Hf₂ZrTi₂N₅ (Imm2), +1% biaxial strain parallel to (001); PET-OMAD-S (machine-learned potential); strain energy: 3.088 meV per atom; average in-plane stress (σ_xx + σ_yy)/2 (tensile > 0): 4.509 GPa
Mn₃Pt₁₂Al (P6̄m2); PBE; theoretical E_CBM − E_VBM over the mesh k-points only (may exceed the true E_g, taken as 0 if below 0.1 eV): 0.00 eV